Computed values

Task: estimate the r2SCAN result for Sr$_6$V$_5$MoO$_{18}$ (P$\bar{3}$m1, #164) (wavelength: 633, thickness: 10).
Answer: volume-normalized absorption cross-section of a small spherical particle in water, averaged over λ = 700–1350 nm 26.2 μm² per μm³ and average interband ε$_2$ from 800 to 2500 nm 11.1